compound	theory	remark	result
NO on S's site in free-standing monolayer 2H-MoS2	rev-vdW-DF2	the same atoms are lower as another defect; not checked against measurements	formation energy when neutral (from N2 gas, O2 gas and α-S) 1.15 eV
S-site C in free-standing 2H-WS2 single layer	HSE	a lower bound, as the guest's own compounds aren't counted; not checked against measurements	zero-charge formation energy under tungsten-rich conditions, with carbon from graphite 2.59 eV; zero-charge formation energy under sulfur-rich conditions, with carbon from graphite 3.96 eV
missing Se atom in an unsupported single layer of 2H-WSe2 under an in-plane biaxial tensile strain of 4%	r2SCAN+rVV10	not checked against measurements	ΔEf (q = 0, solid Se reference) 3.63 eV; formation energy of the neutral defect under W-rich conditions 2.89 eV; formation energy of the neutral defect under Se-rich conditions 3.63 eV